- monoclinic GaLa<sub>2</sub>Ge<sub>2</sub> (C2/m): r2SCAN+rVV10 atomic volume 25 Å3/atom
- monoclinic Pt<sub>7</sub>Rh<sub>2</sub> (C2/m): r2SCAN+rVV10 atomic volume 15 Å3/atom